First-principles data

formula; symmetry; method; enthalpy of formation [eV atom⁻¹]
Rb6Te2Se; Immm; GGA-PBEsol; -1.0
half-Heusler NiHfSi; -; GGA-PBE; -0.8